According to the Bethe-Salpeter equation (on r2SCAN's bands), Br3 In1 Na1 [R-3, #148] has a binding energy of the lowest singlet exciton by the Bethe-Salpeter equation of 0.842 eV, a height of the first bright exciton above the lowest singlet of 0.000 meV, a total oscillator strength of the first bright exciton of 1.13 per nm³, a best-polarised oscillator strength of the first bright exciton of 3.4 per nm³ and a height of the lowest singlet exciton above the lowest triplet of 755.0 meV.
At the the Bethe-Salpeter equation (on r2SCAN's bands) level, K2 O7 Zr3 [P2_1/m, #11] (gap: G0W0) shows a binding energy of the lowest singlet exciton by the Bethe-Salpeter equation of 1.431 eV, a height of the first bright exciton above the lowest singlet of 232 meV, a separation of the lowest singlet from the first that isn't dark of 232 meV, a total oscillator strength of the first bright exciton of 0.13 per nm³ and a best-polarised oscillator strength of the first bright exciton of 0.4 per nm³.
According to the Bethe-Salpeter equation (on r2SCAN's bands), As2 Cs2 Ga2 O7 [P-3m1, #164] (gap: G0W0) has a binding energy of the lowest singlet exciton by the Bethe-Salpeter equation of 1.335 eV, a height of the first bright exciton above the lowest singlet of 0.000 meV, a separation of the lowest singlet from the first that isn't dark of 0.000 meV, a total oscillator strength of the first bright exciton of 3.57 per nm³, a best-polarised oscillator strength of the first bright exciton of 5.4 per nm³ and a height of the lowest singlet exciton above the lowest triplet of 874.0 meV.
At the the Bethe-Salpeter equation (on r2SCAN's bands) level, ordered Cs0.5Rb0.5H [P4/mmm, #123] shows a binding energy of the lowest singlet exciton by the Bethe-Salpeter equation of 0.488 eV, a height of the first bright exciton above the lowest singlet of 0.000 meV, a total oscillator strength of the first bright exciton of 2.63 per nm³, a best-polarised oscillator strength of the first bright exciton of 7.9 per nm³ and a height of the lowest singlet exciton above the lowest triplet of 288.0 meV.
At the the Bethe-Salpeter equation (on r2SCAN's bands) level, ordered GeI0.5Cl3.5 [R3, #146] shows a binding energy of the lowest singlet exciton by the Bethe-Salpeter equation of 1.916 eV, a height of the first bright exciton above the lowest singlet of 1061 meV, a total oscillator strength of the first bright exciton of 0.38 per nm³, a best-polarised oscillator strength of the first bright exciton of 0.6 per nm³ and a height of the lowest singlet exciton above the lowest triplet of 477.7 meV.
At the the Bethe-Salpeter equation (on r2SCAN's bands) level, wolframite-type MgMoO4 [P2/c] shows a binding energy of the lowest singlet exciton by the Bethe-Salpeter equation of 0.872 eV, a height of the first bright exciton above the lowest singlet of 30 meV, a total oscillator strength of the first bright exciton of 1.24 per nm³, a best-polarised oscillator strength of the first bright exciton of 3.7 per nm³ and a height of the lowest singlet exciton above the lowest triplet of 279.7 meV.
At the the Bethe-Salpeter equation (on r2SCAN's bands) level, Li2B2O5 [P21212] (gap: G0W0) shows a binding energy of the lowest singlet exciton by the Bethe-Salpeter equation of 2.915 eV, a height of the first bright exciton above the lowest singlet of 1088 meV, a separation of the lowest singlet from the first that isn't dark of 0.000 meV, a total oscillator strength of the first bright exciton of 0.27 per nm³, a best-polarised oscillator strength of the first bright exciton of 0.8 per nm³ and a height of the lowest singlet exciton above the lowest triplet of 1120.1 meV.
According to the Bethe-Salpeter equation (on r2SCAN's bands), Au2 Cl3 Cs5 [P2/m, #10] has a binding energy of the lowest singlet exciton by the Bethe-Salpeter equation of 0.644 eV, a separation of the lowest singlet from the first that isn't dark of 31 meV and a height of the lowest singlet exciton above the lowest triplet of 476.5 meV.